Simulation summary

At the DFT (PBEsol) level, the (010) SrSnS2 surface [Cm, no. 8] (d_slab = 8.8 Å) shows a surface energy γ of 0.33 J/m2.

According to DFT (PBEsol), tantalum substituting for tungsten (site 2 of 2) in TiW2NbO8 [Pmm2, no. 25] (substituted fraction x = 1/4) (remark: doubtful) has a lattice parameter c of 8.275 angstrom.

At the PET-OMAD-S (machine-learned potential) level, Ca3Mg4Sc [P4/mmm, no. 123] shows a formation enthalpy of -0.06 eV atom⁻¹.

According to DFT (r2SCAN), the neutral selenium vacancy in a sheet of Nb3Se2 (supercell of 45 atoms, under niobium-rich conditions) has a formation enthalpy of 0.87 eV.

At the DFT (LDA) level, Fe2Ni3Cu [P4/mmm] shows a net spin moment of 1.16 Bohr magnetons per atom.

According to optB88-vdW, thallium substituting for aluminum in SrRhAl4Si2 [P4/mmm, no. 123] (substituted fraction x = 1/16) has a DOS within ~0.4 eV of E_F of 0.253 states/eV per atom.

According to SevenNet-l3i5 (machine-learned potential), NpSb2 [Cmce, no. 64] has a volume per atom of 27.2 Å³/atom.

According to hybrid DFT (HSE06), KLiTiCrSe4 [P2/m, no. 10] has a net spin moment of 0.50 Bohr magnetons per atom.

According to vdW-DF3-opt2, Sc8AlInSe2S4 [C2/m, no. 12] has a DOS within ~0.4 eV of E_F of 0.487 states/eV per atom.

According to hybrid DFT (HSE06), a neutral Pt-on-Pd antisite in a sheet of Pt3PdSe8 (48-atom cell) has a calculated widest band gap in the vicinity of the Fermi level of 1.433 eV and a calculated energy gap between occupied and unoccupied states of 1.433 eV.

According to DFT (PBEsol), bromine substituting for boron (3-fold site) in Ta3B4 [Immm, no. 71] (substituted fraction x = 1/20) has a substitution energy E_sub of 10.39 eV.

At the hybrid DFT (HSE06) level, AgAuAl2O4 [C2/m, no. 12] (remark: doubtful: it includes the strain energy of another functional's geometry) shows an energy relative to the composition-weighted average of AgAlO2 and AuAlO2 in their P63/mmc forms of -18.30 meV atom⁻¹.

At the DFT (r2SCAN) level, the (100) surface of RbAgInCl6 [C2] (10.4 Å film) shows a DOS within ~0.2 eV of E_F of 0.528 states/eV per atom.

According to MS-PBEl, the (10-10) surface of NaGeSb [P63mc] (3.5 Å film) has an electron affinity of 3.94 eV.

According to DFT (PBEsol), a neutral V-on-Mo antisite (site 1 of 4) in V3Mo5N8 [P2/m] (32-atom cell) has a DOS within ~0.4 eV of E_F of 0.363 states/eV per atom.

According to MS2, a neutral Ar interstitial in TlAlMo2O8 [P-3m1] (36-atom cell, from the pure elements) (remark: doubtful: it includes the strain energy of another functional's geometry) has a formation enthalpy of 1.04 eV.

According to HISS+SOC, the (0001) Ca3InN3 surface [P6_3/m, no. 176] (d_slab = 7.5 Å) has a calculated minimum direct band gap of 2.405 eV.

At the DFT (r2SCAN) level, the (001) UWC2 surface [Pnma, no. 62] (d_slab = 5.5 Å) shows a surface energy γ of 3.15 J/m2.

At the RPA@PBEsol level, Cr2MoCo5 [Cmmm, no. 65] (remark: doubtful: it includes the strain energy of another functional's geometry) shows a formation enthalpy of 0.15 eV atom⁻¹.

According to DFT (PBEsol), LaFeF6 [Fm-3m] has a max. atomic spin moment m_s of 4.062 Bohr magnetons.

At the DFT (LDA) level, the (11-20) AlBAs2 surface [R3m, no. 160] (d_slab = 3.7 Å) shows an ionization potential (IP) of 5.64 eV.

At the HSEsol level, Sc4SiSe3 [I4/mmm, no. 139] shows a DOS within ~0.2 eV of E_F of 0.325 states/eV per atom.

At the SG4 level, phosphorus substituting for silicon (site 3 of 5) in ordered Ge0.375Si0.625 [P2/m, no. 10] (substituted fraction x = 1/20) shows a substitution energy E_sub of 0.23 eV.

According to DFT (PBEsol), V4Fe4Ir5 [I4/m, no. 87] has a unit-cell parameter a of 9.424 angstrom, a lattice parameter c of 3.668 angstrom, a density of 14.15 g/cc, an average distance from each atom to its closest neighbor of 2.432 angstrom and a closest atom–atom distance of 2.278 angstrom.

At the DFT (PBEsol) level, the neutral silver vacancy (site 1 of 2) in AgH2SO5 [P-1, no. 2] (pure-element reservoirs, 36-atom supercell) shows a formation enthalpy of 1.11 eV.

According to hybrid DFT (HSE06), the (111) Ca2Rh surface [Fm-3m, no. 225] (d_slab = 15.7 Å) has a calculated energy gap of 0.00 eV.

According to PET-OMat-S (machine-learned potential), the (001) Pd6NiIn5 surface [Immm, no. 71] (d_slab = 12.9 Å) has a surface energy γ of 0.70 J/m2.

At the SCAN+rVV10 level, Zn substituting for W in WO3 [P-421m] (1 in 8) (remark: doubtful: it includes the strain energy of another functional's geometry) shows a substitution energy E_sub of 10.68 eV.

According to PET-OMat-S (machine-learned potential), Ag substituting for Fe in FeCo8Ni [Pm] (1 in 4) has a substitution energy E_sub of 1.35 eV.

At the DFT (r2SCAN) level, the (11-20) RbNaTlBi surface [R3m, no. 160] (d_slab = 10.6 Å) shows a surface energy γ of 0.28 J/m2.

At the TPSS level, HfVO4 [I4_1md, no. 109] shows a DOS within ~0.4 eV of E_F of 0.362 states/eV per atom, a spin polarization P close to the Fermi level of 99.36 % and a max. atomic spin moment m_s of 1.003 Bohr magnetons.

According to DFT (PBEsol), a slab cut parallel to the (010) plane of CaMg2Cu2 (~9 Å thick, indexed on the ordered crystal's axes, outermost Mg replaced by Hg) has a work function Φ of 3.38 eV.